Computed values

At the HSE level, a thin (010)-oriented layer of barium copper oxide (Ba₃Cu₂O₅) (about 8 Å thick (on the ordered crystal's own axes), with Sr for the outermost Ba) shows a largest atomic spin magnetic moment of 0.418 Bohr magnetons.
According to PET-OMAD-S (machine-learned potential), Ba6Au2Al (space group Fmmm) has a cell volume per atom of 40.3 Å^3/atom.
According to MACE-MPA-0 (machine-learned potential), SiGeC₃ (space group #8) has a ΔHf of 0.44 eV/atom.
At the HSE level, Zn₂Cd₅S₄Se₃ (space group #160) shows a theoretical maximum gap around the Fermi energy of 1.548 eV and a theoretical occupied-unoccupied gap of 1.548 eV.
At the HSE level, a Sc atom occupying a Bi lattice site (ScBi) in rhombohedral AlBiO₃ (space group #161) (1 in 8) shows a lattice constant a of 5.331 Å, a lattice constant c of 13.28 Å, a mean distance between the dopant and its 6 nearest neighbours of 2.211 Å and a relative change in volume per atom of -2.067 %.
At the r²SCAN level, a freestanding sheet of tin molybdenum selenide (SnMoSe₄) (space group #8) (2 layers) shows a work function Φ of 5.55 eV.
At the TM level, a (010) slab of magnesium nickel silicide (MgNiSi) (space group #62) (4.0 Å film) (remark: doubtful: it includes the strain energy of another functional's geometry) shows a surface energy per unit area of 1.64 J m⁻².
At the r2SCAN+SOC level, a (101) slab of V-Sn compound V₈Sn (space group #139) (5.8 Å film) (remark: doubtful: it includes the strain energy of another functional's geometry) shows a surface energy per unit area of 2.38 J m⁻².